{"formula": "MoMn2N", "sg": "R-3m", "xc": "PET-OMat-S (machine-learned potential)", "remark": "not the ground state", "incompressibility [GPa]": 161}
{"formula": "TcNa2FCl5", "sg": "I4mm", "xc": "GGA-PBEsol", "N(E) within ~0.2 eV of EF [states/eV per atom]": 1.067}
{"formula": "CsNaBr2", "sg": "P4/nmm", "case": "on the lattice of CsAgBr2", "xc": "mTASK", "electron effective mass m* [mₑ]": 0.61}
{"formula": "ordered Hf0.25Zr0.75Se3", "sg": "Cm", "case": "uniaxial [010] strain of +1.5%", "xc": "SevenNet-0+D3(BJ) (machine-learned potential)", "volume [A^3/atom]": 22.4}
{"formula": "VRu2Ga", "sg": "P4/mmm", "xc": "PET-MAD-S 1.6 (machine-learned potential)", "volume [A^3/atom]": 13.5}
{"formula": "NbSi7C3Ge5", "sg": "R3m", "xc": "GFN1-xTB (tight binding)", "N(E) within ~0.4 eV of EF [states/eV per atom]": 0.463}
{"formula": "Al8Mo", "sg": "I4/mmm", "xc": "HSE", "ΔEf [eV/atom]": -0.06}
{"formula": "TlKCl2", "sg": "R-3m", "xc": "MS2", "ΔEf [eV/atom]": -1.51}
{"formula": "ordered ScTa0.75Nb0.25O4", "sg": "C2", "xc": "GGA-PBEsol", "direction-averaged hole mass mh (harmonic mean) [mₑ]": 2.341}
{"formula": "NiPtCoMn3", "sg": "P4mm", "xc": "r²SCAN", "net magnetic moment μ [Bohr magnetons per atom]": 2.32}
{"formula": "Au2ZnGa3", "sg": "P42/mcm", "xc": "optB88-vdW", "N(E) within ~0.4 eV of EF [states/eV per atom]": 0.329}
{"formula": "ZrHfCSi", "sg": "R3m", "xc": "r²SCAN", "theoretical density [g cm⁻³]": 8.125, "average nearest-neighbor distance [angstrom]": 2.418, "lattice parameter a [angstrom]": 3.324, "lattice constant c [angstrom]": 19.86, "mean bond length between the Zr site and its 3 nearest neighbours [angstrom]": 2.327}
{"formula": "ordered MgZn0.75Cd0.25LaIn", "sg": "P-43m", "xc": "HSE", "incompressibility [GPa]": 49}
{"formula": "ordered TaTe1.75S0.25", "sg": "Pm", "xc": "DFT-LDA", "N(E) within ~0.4 eV of EF [states/eV per atom]": 0.554}
{"formula": "InMg6Ba2", "sg": "P-3m1", "xc": "r²SCAN", "calculated bandgap [eV]": 0.00}
{"formula": "AgNiCoSb4", "sg": "C2/m", "case": "+0.5% equibiaxial strain in (010)", "xc": "r²SCAN", "lattice parameter a [angstrom]": 18.80, "b-axis length [angstrom]": 4.201, "lattice constant c [angstrom]": 7.383, "theoretical density [g cm⁻³]": 8.183, "average nearest-neighbor distance [angstrom]": 2.641, "shortest center-to-vertex distance in the Co coordination polyhedron [angstrom]": 2.571}
{"formula": "ScSr4Ba", "sg": "Amm2", "xc": "HSE", "volume [A^3/atom]": 50.7}
{"formula": "MgCr3VSe8", "sg": "R3m", "xc": "r²SCAN", "ΔEf [eV/atom]": -0.88}
{"formula": "ordered BAl1.5In0.5N3", "sg": "P1", "xc": "GGA-PBEsol", "remark": "doubtful", "direction-averaged hole mass mh (harmonic mean) [mₑ]": 0.703}
{"formula": "C34H44", "sg": "P-1", "xc": "DFT-LDA", "remark": "doubtful", "electron effective mass m* [mₑ]": 5.04}
{"formula": "RbKC2", "sg": "Cc", "xc": "HSE", "ΔEf [eV/atom]": 0.29}
{"formula": "Ga2Au2LaMg2", "sg": "R-3m", "xc": "PET-MAD-S 1.6 (machine-learned potential)", "lowest ω_opt(Γ) (< 0 if imaginary) [1/cm]": 62.62}
{"formula": "Cu4BaSe3", "sg": "Cmcm", "xc": "GGA-PBEsol", "ΔEf [eV/atom]": -0.61}
{"formula": "Al5Ga3N7As", "sg": "R3m", "xc": "MACE-MPA-0 (machine-learned potential)", "elastic stiffness c44 [GPa]": 62.82, "νH": 0.291, "polycrystalline longitudinal elastic wave velocity vl [km s⁻¹]": 7.601, "polycrystalline shear wave velocity [km s⁻¹]": 4.127, "θD from elastic constants [K]": 595.0}
{"formula": "GaAlO3", "sg": "C2/c", "case": "+0.8% equibiaxial strain in (001)", "xc": "r²SCAN", "lattice parameter a [angstrom]": 9.423, "b-axis length [angstrom]": 8.546, "lattice constant c [angstrom]": 4.982, "theoretical density [g cm⁻³]": 4.848, "average nearest-neighbor distance [angstrom]": 1.851, "shortest center-to-vertex distance in the Ga coordination polyhedron [angstrom]": 1.820}
{"formula": "Ta2Mn3Al", "sg": "Cmmm", "case": "+2.4% biaxial strain in the (001) plane, other dimensions held", "xc": "GGA-PBEsol", "N(E) within ~0.2 eV of EF [states/eV per atom]": 0.740, "spin polarization near the Fermi level [%]": -78.18, "largest on-site spin moment [μ_B]": 0.862, "average of the two in-plane principal stresses (tension taken as positive) [GPa]": 11.29}
{"formula": "GaSr3", "sg": "P4/mmm", "xc": "HSE12s", "elastic stiffness c33 [GPa]": 25.49, "elastic stiffness c44 [GPa]": 14.48, "νH": 0.225, "polycrystalline longitudinal elastic wave velocity vl [km s⁻¹]": 3.187, "polycrystalline shear wave velocity [km s⁻¹]": 1.899, "θD from elastic constants [K]": 179.1}
{"formula": "GaPt2Ni3", "sg": "Cmmm", "xc": "HLE17", "calculated bandgap [eV]": 0.00}
{"formula": "ZrRuCoSi2", "sg": "F222", "xc": "PET-OMat-S (machine-learned potential)", "incompressibility [GPa]": 178}
{"formula": "BAl2N2As", "sg": "P3m1", "xc": "HSE", "calculated smallest direct gap [eV]": 1.370, "direction-averaged hole mass mh (harmonic mean) [mₑ]": 0.317}
{"formula": "CoOs3Nb2", "sg": "R-3m", "xc": "MACE-MPA-0 (machine-learned potential)", "elastic stiffness c44 [GPa]": 67.06, "νH": 0.371, "polycrystalline longitudinal elastic wave velocity vl [km s⁻¹]": 5.187, "polycrystalline shear wave velocity [km s⁻¹]": 2.351, "θD from elastic constants [K]": 318.7}
{"formula": "γ-titanium monoaluminide", "sg": "P4/mmm", "experimental value": "TiAl (γ, P4/mmm): shear modulus 70.1 GPa, Young's modulus 170 GPa (298 K, approximate)", "xc": "r²SCAN", "N(E) within ~0.2 eV of EF [states/eV per atom]": 0.790, "average band velocity magnitude at EF [10⁵ m/s]": 4.109, "G_VRH [GPa]": 76.75, "E_Hill [GPa]": 190.1, "elastic stiffness c11 [GPa]": 211.8, "elastic stiffness c12 [GPa]": 64.52}